First-principles data

1. ordered ScAgAl₀.₇₅Ga₀.₂₅ in Imm2: DFT-PBEsol (remark: doubtful: the cell and its end members may not have kept one structure) ScAgGa–ScAgAl mixing energy (P6̄m2 endmembers as reference) -1.059 meV/atom